Simulation summary

1. monoclinic Sc2GeTe4 (space group C2/m, No. 12): r²SCAN+rVV10 atomic volume 29 Å³/atom